TiNbMo4Ru2 (R-3m), (10-10) surface, 6.4 Å film by HSE -> D(E) averaged from about 0.2 eV below to about 0.2 eV above EF 0.629 states/eV per atom
InGa3Te2Se2 (Cm, monoclinic), 2D form, 1 layer by GW (G0W0@r²SCAN) -> computed smallest direct gap 2.282 eV
Nb2FeZn (Cmmm, orthorhombic) by mTASK -> D(E) averaged from about 0.4 eV below to about 0.4 eV above EF 0.774 states/eV per atom
Mg3Zn4O7 (C2, monoclinic), neutral vacancy on the magnesium sublattice (site 2 of 2), 28-atom cell by AM05 -> cell spin magnetic moment 2 Bohr magnetons, max. atomic spin moment ms 0.302 Bohr magnetons
W3Mo (C2/m), neutral Mo vacancy, 32-atom cell, Mo-rich by GGA-PBEsol -> ΔEf 3.28 eV
(10-10) TiPt2Ga surface (P63/mmc, hexagonal), 10.9 Å film by WC (remark: doubtful: it includes the strain energy of another functional's geometry) -> specific surface energy 2.38 J m⁻²
PbCdSTe (Pmm2, orthorhombic), neutral vacancy on the sulfur sublattice (next to 2 Cd and 4 Pb), 32-atom cell, from the pure elements by HSE (remark: doubtful: it includes the strain energy of another functional's geometry) -> ΔEf 1.88 eV
(110) Bi2Si2O7 surface (C2/m, monoclinic), 5.6 Å film by r²SCAN+D3(BJ)-ATM -> computed band gap 3.10 eV
VCo9Al2 (P4/mmm, tetragonal), neutral vacancy on the aluminum sublattice, 48-atom cell, from the pure elements by r²SCAN (remark: doubtful) -> ΔEf 2.50 eV
YAuIn (P-62m) by r²SCAN -> formation energy from the elements -0.88 eV per atom
(001) SrMgGe3 surface (Cmcm, orthorhombic), 4.0 Å film by HSE -> work function φ 3.76 eV
AgSb3 (R-3m), (11-20) surface, 12.6 Å film by HSE -> computed band gap 0.00 eV
V3Se2S2 (Cm) by GGA-PBEsol -> total magnetic moment per atom 0.27 μB/atom
chromium gallium carbide MAX phase, antimony incorporated on the gallium sublattice, 1 in 8 by GGA-PBEsol -> D(E) averaged from about 0.4 eV below to about 0.4 eV above EF 0.901 states/eV per atom, spin polarisation near the Fermi level 0.02 %, cell spin magnetic moment 1.205 Bohr magnetons, max. atomic spin moment ms 0.634 Bohr magnetons
Ti2GeO6 (P42/mnm), (001) surface, 8.8 Å film by TASK -> computed band gap 2.60 eV
Yb9Si13Ge2 (P1, triclinic), close pair by GGA-PBEsol -> D(E) averaged from about 0.4 eV below to about 0.4 eV above EF 3.248 states/eV per atom, pairwise interaction energy ΔE_int (positive = repulsive) -0.141 eV